Crystal & Symmetry & Functional & Atomic volume [Å^3/atom] \\
\hline
Ag1 Al7 & Fm3̄m, #225 & MACE-MPA-0 (machine-learned potential) & 16.6 \\